* NiAs-type AlP in P63/mmc, Si substituting for P, 4.17% Si: optB86b-vdW density of states within about 0.4 eV of the Fermi energy 0.211 states/eV per atom
* tetragonal Ca2Ag intermetallic in I4/mcm, no. 140, (100) slab, 14.8 Å thick layer: DFT (r2SCAN) mean nearest-neighbour (NN) spacing 3.105 Å, extent of the slab's atomic coordinates along the surface normal 13.82 Å, shortest interatomic distance d_min 3.028 Å
* Co3Se4O10Cl2 in C2/m, neutral Se vacancy, 38-atom cell: DFT (PBEsol) total spin magnetic moment of the cell 18 μ_B, maximum spin magnetic moment on a single atom 2.623 μ_B
* hexagonal SrPt6Ga4 intermetallic in P-6m2, no. 187: hybrid DFT (HSE06) density of states within about 0.4 eV of the Fermi energy 0.296 states/eV per atom
* trigonal NbSi4C5 in P3m1, no. 156, neutral Si vacancy defect (site 4 of 4), 70-site supercell: DFT-LDA density of states within about 0.4 eV of the Fermi energy 0.302 states/eV per atom
* tetragonal TiFe3Al2 intermetallic in P4/mmm, no. 123: HISS density of states within about 0.2 eV of the Fermi energy 0.156 states/eV per atom, spin polarization near EF -4.66 %, maximum spin magnetic moment on a single atom 2.575 μ_B
* T2-Ta5B2Si in I4/mcm, no. 140, neutral Si-on-B antisite defect, 32-site supercell: SCAN+rVV10 density of states within about 0.4 eV of the Fermi energy 0.291 states/eV per atom
* L10 CoPt in P4/mmm, no. 123, Zr substitutional on Co, 1 in every 16 substituted: DFT (PBEsol) density of states within about 0.4 eV of the Fermi energy 1.127 states/eV per atom, spin polarization near EF -57.90 %, total spin magnetic moment of the cell 32.97 μ_B, maximum spin magnetic moment on a single atom 1.932 μ_B
* trigonal strontium yttrium sulfide (Sr2YS3) in P-3m1, no. 164, neutral S vacancy defect (next to 6 Sr), 24-site supercell: hybrid DFT (HSE06) density of states within about 0.4 eV of the Fermi energy 0.241 states/eV per atom
* triclinic ZnGa2SeTe3 in P1, no. 1: hybrid DFT (HSE06) cell volume per atom 29.2 Å³ per atom
* B2 TiRu in Pm-3m, no. 221, Sn substitutional on Ti, 1 in every 16 substituted: DFT (r2SCAN) cell length a 3.076 Å, mean dopant–neighbour distance over the 8 closest atoms 2.714 Å, ΔV_atom/V_atom 0.863 %
* triclinic tin germanide (Sn4Ge3) in P1, no. 1, neutral Ge vacancy defect (site 5 of 6), 28-site supercell: rev-vdW-DF2 density of states within about 0.4 eV of the Fermi energy 0.321 states/eV per atom
* Ti4AuC2Sb in P-6m2: DFT (PBEsol) density of states within about 0.2 eV of the Fermi energy 0.607 states/eV per atom, shear modulus (VRH average) 67.26 GPa, VRH Young's modulus 177.3 GPa, elastic stiffness coefficient c11 256.2 GPa, elastic stiffness coefficient c12 126.8 GPa, elastic stiffness coefficient c13 101.6 GPa
* orthorhombic Ba2SiO4, Sr substitutional on Ba (7-fold site), 1 in every 8 substituted: optB88-vdW calculated largest energy gap near the Fermi level 4.939 eV, calculated highest occupied to lowest unoccupied eigenvalue gap 4.939 eV
* chalcopyrite CdSiAs2 in I-42d: evGW@r2SCAN calculated energy band gap 1.52 eV; vs expt.: band gap 1.6 eV (chalcopyrite, 298 K)
* trigonal Y3PdIn5 intermetallic in P31m, no. 157, neutral Pd interstitial, 27-atom host supercell, chemical potentials taken from the elemental phases: DFT (PBEsol) formation energy 0.57 eV